Calculated properties

When the reaction BF(NH3)(g) + e⁻ → BF⁺(g) + NH3(g) + 2e⁻ is calculated with PBE0-D3(BJ)//ωB97X-D3(BJ) (remark: not checked against measurements), the reaction threshold energy from thermochemistry at 0 K is 10.92 eV.